DFT results

1. titanium carbide (TiC) (No. 225), sulfur trapped by the titanium vacancy, 5 Ti and 6 C around the S atom, C of the host moved out of lattice position: PBEsol on rescaled r2SCAN geometries (remark: not checked against measurements; the lowest interstitial has a host atom off its site, which may take a high barrier to reach; in the undisturbed crystal it would dissolve less, bind to vacancies much more strongly and perhaps move faster; the lone vacancy reconstructs, with host C displaced off the lattice sites) binding energy of interstitial sulfur to the vacancy excluding ZPE (positive for attraction) 3.32 eV, S–vacancy binding energy (relative to interstitial S, positive for attraction, with r2SCAN ZPE correction) 3.32 eV